formula & symmetry & case & method & remark & result & measured \\
\hline
K$_{3}$OBr & P4/mbm, no. 127 & - & DFT (LDA) & - & calculated largest energy gap near the Fermi level 0.778 eV; calculated ε(lowest unoccupied) − ε(highest occupied) 0.778 eV & - \\
ordered V$_{3}$As$_{0.5}$P$_{0.5}$ & Pm-3, no. 200 & - & DFT (r2SCAN) & - & near-Fermi-level density of states (DOS, window half-width ≈ 0.4 eV) 0.681 states/eV per atom; ΔH$_{mix}$ relative to V$_{3}$P (Pm-3n) and V$_{3}$As (Pm-3n) 6.409 meV/atom & - \\
Zr$_{2}$Rh$_{2}$Au & P4/mbm, no. 127 & (100) facet, d$_{slab}$ = 3.7 Å & HISS & - & work function φ 3.91 eV & - \\
Ta4GaTe4Se4 & F-43m & Ge substituting for Ga, 1 in 4 & HISS & - & near-Fermi-level density of states (DOS, window half-width ≈ 0.4 eV) 0.496 states/eV per atom & - \\
dimolybdenum carbide & P-31m, no. 162 & - & r2SCAN+SOC & - & calculated bandgap 0.00 eV & Mo2C (phase not stated): band gap 0 eV (a metal, no gap) \\
MoSn$_{5}$ & I4/mcm, no. 140 & neutral point defect $\mathrm{Mo_{Sn}}$ (9-fold site), 24-site supercell, μ_Mo at the Mo-rich limit & DFT (r2SCAN) & - & defect formation energy 2.14 eV & - \\
CaLaO$_{4}$ & Cm, no. 8 & (010) facet, d$_{slab}$ = 6.0 Å & AM05 & - & work function φ 4.06 eV & - \\
TaMo2ReSe8 & Pmm2 & Sb substituting for Mo (site 2 of 2), 1 in 4 & rVV10 & - & near-Fermi-level density of states (DOS, window half-width ≈ 0.4 eV) 0.410 states/eV per atom; total spin magnetic moment of the cell 0.000 Bohr magnetons; maximum local spin moment 0.000 Bohr magnetons & - \\
NbTa$_{4}$Mo$_{4}$ & Imm2, no. 44 & - & r2SCAN+D3(BJ) & - & near-Fermi-level density of states (DOS, window half-width ≈ 0.4 eV) 0.740 states/eV per atom; ΔH$_{mix}$ relative to NbMo$_{8}$ (I4/mmm) and NbTa$_{8}$ (I4/mmm) -138.3 meV/atom & - \\
chalcopyrite magnesium silicon arsenide & I-42d, no. 122 & point defect $\mathrm{Nb_{Mg}}$, 1-in-16 replacement & SevenNet-l3i5 (machine-learned potential) & - & substitution energy 1.98 eV & - \\
IrBiO4 & P21/c & (001) surface, 7.3 Å film & r2SCAN+D3(BJ) & - & work function φ 5.33 eV & - \\
Ru$_{2}$B$_{3}$ & P6$_{3}$/mmc, no. 194 & point defect $\mathrm{Fe_{Ru}}$, 1-in-16 replacement & DFT-PBEsol & - & near-Fermi-level density of states (DOS, window half-width ≈ 0.4 eV) 0.233 states/eV per atom & - \\
Ti$_{2}$Ta$_{2}$Co & I4/mmm, no. 139 & - & hybrid DFT (HSE06) & doubtful: the average over energy may be far from the value at the Fermi level itself, and can even change the other way & near-Fermi-level density of states (DOS, window half-width ≈ 0.4 eV) 0.844 states/eV per atom & - \\
NbIr$_{3}$ & P6$_{3}$/mmc, no. 194 & - & DFT (r2SCAN) & - & unit cell dimension a 5.544 Å; c 4.455 Å; D$_{calc}$ 18.75 g cm⁻³; mean NN distance 2.735 Å; shortest interatomic distance 2.727 Å & NbIr3 (L12, Pm-3m): density 18.8 g/cm³ \\
AlSBr & C2/m & neutral S-on-Br antisite, 36-atom cell & optPBE-vdW & - & total spin magnetic moment of the cell 1 Bohr magnetons; maximum local spin moment 0.251 Bohr magnetons & - \\
Zr$_{3}$O & P6$_{3}$22, no. 182 & (11-20) facet, d$_{slab}$ = 5.6 Å & DFT (r2SCAN) & - & surface energy σ 2.20 J/m² & - \\
NiCu3O6 & Cmmm & Cd substituting for Cu (site 1 of 2), 1 in 9 & DFT-PBEsol & - & near-Fermi-level density of states (DOS, window half-width ≈ 0.4 eV) 0.744 states/eV per atom; electron spin polarization in an energy window around E$_{F}$ -7.75 %; total spin magnetic moment of the cell 3.065 Bohr magnetons; maximum local spin moment 0.446 Bohr magnetons & - \\
HgZnSeTe & Pmn2$_{1}$, no. 31 & (010) facet, d$_{slab}$ = 8.7 Å & DFT (LDA) & - & E$_{vac}$ − E$_{VBM}$ 5.10 eV & - \\
LaNi2Zn5 & Immm & - & DFT (r2SCAN) & - & unit cell dimension a 3.895 Å; b 7.160 Å; c 9.326 Å; D$_{calc}$ 7.447 g cm⁻³; mean NN distance 2.477 Å; shortest interatomic distance 2.374 Å & - \\
ordered InP$_{0.6}$Sb$_{0.4}$ & C2, no. 5 & (100) facet, d$_{slab}$ = 19.4 Å & hybrid DFT (HSE06) & - & E$_{vac}$ − E$_{VBM}$ 4.59 eV & - \\
Ir2PtNiAl4 & P4mm & Ru substituting for Ir (8-fold site), 1 in 8 & hybrid DFT (HSE06) & - & substitution energy 0.01 eV & - \\
Mg3Au2Zn2 & Cmmm & neutral H interstitial, 28-atom cell, from the pure elements & PET-OMat-S (machine-learned potential) & - & defect formation energy 0.55 eV & - \\
Ir4CoAl5 & P4/mmm & - & hybrid DFT (HSE06) & doubtful: it includes the strain energy of another functional's geometry & ΔH$_{f}$ -1.06 eV/atom & - \\
ordered Sn$_{0.5}$Ge$_{0.5}$ & P-1, no. 2 & point defect $\mathrm{In_{Sn}}$ (site 2 of 3), 1-in-12 replacement & rev-vdW-DF2 & doubtful: it includes the strain energy of another functional's geometry & substitution energy 0.30 eV & - \\